formula & theory & remark & doping limit in cm⁻³ (log10) \\
\hline
SnSe grown at 450 °C (anion share 1) with Na at a doping level of 10^18.92 cm⁻³ & VASP (PBEsol with hybrid band edges) & in holes, at the solubility limit & 19.93 \\
B-doped diamond (C) grown at 1700 °C with a dopant concentration of 10^17.3 cm⁻³ & VASP (PBEsol with hybrid band edges) & in holes, at the solubility limit & 17.76 \\
zinc-doped GaSb with a dopant concentration of 10^19.35 cm⁻³, annealed at 450 °C after growth at 625 °C, an anion share of 0.5 and a hydrogen partial pressure of 10^−2 bar & VASP (PBEsol) & in holes, at the solubility limit & 20.64 \\
InP, doped with 10^18.4 cm⁻³ Mg, grown at 735 °C with anion share 1 & our DFT code (r2SCAN) & in holes, at the solubility limit & 17.20 \\
CuAlO2 with 50% CuGaO2, doped with 10^19.9 cm⁻³ Mg, grown at 1100 °C with anion share 0.6 and copper share 1 and 10^−2 bar of hydrogen, annealed at 600 °C & our DFT code (r2SCAN) & hydrogen from H2 or its compound with the anion, whichever gives it the lower chemical potential; in holes, at the solubility limit & 21.01 \\
CuInSe$_2$:Zn (30% CuGaSe$_2$, [Zn] = 10^17 cm⁻³, growth temperature 350 °C, anion share 1, Cu share 1) & VASP (PBEsol) & in holes, at the solubility limit & 20.73 \\
Ge, doped with 10^20.22 cm⁻³ Ga, grown at 900 °C & HSE (25% exact exchange in Si, 33% in Ge) defect energies with mass action & in holes, at the solubility limit & 20.72 \\
BAs, doped with 10^19.7 cm⁻³ Be, grown at 725 °C with anion share 0.6 & our DFT code (r2SCAN) & in holes, at the solubility limit & 19.08 \\
beryllium-doped GaAs with a dopant concentration of 10^17 cm⁻³, annealed at 550 °C after growth at 650 °C, an anion share of 0.4 and a hydrogen partial pressure of 10^−1 bar & VASP (PBEsol with hybrid band edges) & in holes, at the solubility limit & 19.50 \\
SnO grown at 400 °C (anion share 1) with Li at a doping level of 10^17 cm⁻³ & VASP (PBEsol) & in holes, at the solubility limit & 19.39 \\
ZnTe grown at 1000 °C (anion share 1) with Li at a doping level of 10^20.5 cm⁻³ & VASP (PBEsol with hybrid band edges) & in holes, at the solubility limit & 18.93 \\
CdTe with dopant densities of 10^19.5 cm⁻³ for Cu and 10^19 cm⁻³ for S after growth at 800 °C with anion share 1 & our DFT code (r2SCAN) & in holes, at the solubility limit & 20.22 \\
silicon-doped BP with a dopant concentration of 10^19.6 cm⁻³, annealed at 700 °C after growth at 1100 °C, an anion share of 0.5 and a hydrogen partial pressure of 10^−1 bar & our DFT code (r2SCAN) & in holes, at the solubility limit & 18.44 \\
MoSe$_2$ grown at 1100 °C (anion share 0.7) with Nb at a doping level of 10^20.7 cm⁻³ & VASP (PBEsol with hybrid band edges) & in holes, at the solubility limit & 20.77 \\
sodium-doped SnS with a dopant concentration of 10^18 cm⁻³, annealed at 275 °C after growth at 685 °C, an anion share of 1 and a hydrogen partial pressure of 10^−2.5 bar & our DFT code (r2SCAN) & hydrogen from H2 or its compound with the anion, whichever gives it the lower chemical potential; in holes, at the solubility limit & 20.72 \\
WS2, doped with 10^20.23 cm⁻³ Ta, grown at 600 °C with anion share 0.3 and 10^−3.5 bar of hydrogen, annealed at 425 °C & our DFT code (r2SCAN) & hydrogen from H2 or its compound with the anion, whichever gives it the lower chemical potential; in holes, at the solubility limit & 20.43 \\
4H-SiC, doped with 10^18.9 cm⁻³ Al, grown at 1800 °C with anion share 1 & VASP (PBEsol) & in holes, at the solubility limit & 20.32 \\
GaSb grown at 700 °C (anion share 0) with Ge at a doping level of 10^19 cm⁻³ & VASP (PBEsol with hybrid band edges) & in holes, at the solubility limit & 20.32 \\
zinc-doped GaAs with a dopant concentration of 10^20.7 cm⁻³, annealed at 550 °C after growth at 1000 °C, an anion share of 0.69 and a hydrogen partial pressure of 10^−1 bar & HSE (33% exact exchange) defect energies in mass action & in holes, at the solubility limit & 20.33 \\
Ta-doped (10^19 cm⁻³) WSe$_2$ alloyed with 35% WS$_2$ and grown at 525 °C with an anion share of 0.6 & VASP (PBEsol with hybrid band edges) & in holes, at the solubility limit & 19.65 \\
P-doped (10^19.35 cm⁻³) ZnTe alloyed with 15% CdTe and grown at 1000 °C with an anion share of 0.2 & HSE (33% exact exchange) defect energies in mass action & in holes, at the solubility limit & 19.54 \\
GaSe grown at 700 °C (anion share 1) with Cd at a doping level of 10^17 cm⁻³ & VASP (PBEsol) & in holes, at the solubility limit & 17.62 \\
solid solution of 47 mol% GaAs in InAs, Zn-doped at a level of 10^18.5 cm⁻³, grown under hydrogen (10^−1 bar, 600 °C, anion share 0.6) and thermally annealed at 400 °C & VASP (PBEsol with hybrid band edges) & in holes, at the solubility limit & 19.46 \\
Zn-doped (10^18.5 cm⁻³) GaSb alloyed with 10% AlSb and grown at 525 °C with an anion share of 1 & VASP (PBEsol with hybrid band edges) & in holes, at the solubility limit & 20.29 \\
(Sb, Cl)-codoped CdTe (10^20.2 and 10^17 cm⁻³, respectively) grown at 400 °C, an anion share of 0.3 and a hydrogen partial pressure of 10^0 bar & VASP (PBEsol) & in holes, at the solubility limit & 15.27 \\
GaAs, doped with 10^18.2 cm⁻³ Zn, grown at 550 °C with anion share 0.4 and 10^−1 bar of hydrogen, annealed at 475 °C & VASP (PBEsol with hybrid band edges) & in holes, at the solubility limit & 19.11 \\
solid solution of 40 mol% BAs in BP, Be-doped at a level of 10^18.5 cm⁻³, grown under hydrogen (10^−3 bar, 900 °C, anion share 0.4) and thermally annealed at 575 °C & VASP (PBEsol with hybrid band edges) & in holes, at the solubility limit & 18.57 \\
MoSe$_2$ grown at 1025 °C (anion share 0.7) with P at a doping level of 10^17.5 cm⁻³ & our DFT code (r2SCAN) & in holes, at the solubility limit & 18.42 \\
germanium–silicon with 50% silicon content, grown at 820 °C and doped with gallium to 10^19.8 atoms/cm³ & our DFT code (r2SCAN) & in holes, at the solubility limit & 20.62 \\
solid solution of 10 mol% MoS$_2$ in WS$_2$, Nb-doped at a level of 10^20.55 cm⁻³, grown under hydrogen (10^−2 bar, 1100 °C, anion share 0.85) and thermally annealed at 500 °C & VASP (PBEsol) & hydrogen from H2 or its compound with the anion, whichever gives it the lower chemical potential; in holes, at the solubility limit & 20.95 \\
CuInSe2, doped with 10^18 cm⁻³ Zn, grown at 400 °C with anion share 1 and copper share 1 & our DFT code (r2SCAN) & in holes, at the solubility limit & 21.11 \\
CdTe, doped with 10^20.7 cm⁻³ Li, grown at 1000 °C with anion share 1 & VASP (PBEsol) & in holes, at the solubility limit & 20.14 \\